Calculated properties

Task: estimate the LDA result for ordered Na₀.₇₅Li₀.₂₅S (P-3m1) (+1.2% biaxial strain in the (0001) plane).
Answer: a 4.345 Å, c-axis lattice parameter 9.566 Å, density 2.167 g/cm^3, mean nearest-neighbor separation 2.474 Å, distance from sodium to the closest atom in its first coordination shell 2.731 Å and distance from sodium to the furthest atom in its first coordination sphere 2.871 Å

Q: What does B3LYP give for B1 magnesium sulfide (+1% biaxial strain in the (001) plane)?
A: The calculated min. direct gap is 5.282 eV.